| Compound | Space group | Theory | O adsorption energy from a machine-learned potential (structure relaxed with the same potential) [eV] | Adsorption energy E_ads of OH (structure optimized and energy computed with a machine-learning interatomic potential) [eV] | Oxygen adsorption energy minus OH adsorption energy, relaxed and evaluated with a machine-learning interatomic potential [eV] |
|---|---|---|---|---|---|
| Rh3VTi2As3(001) surface | I-4m2 | PET-MAD, on a structure that it relaxed and DFT didn't | -1.10 | -1.59 | 0.48 |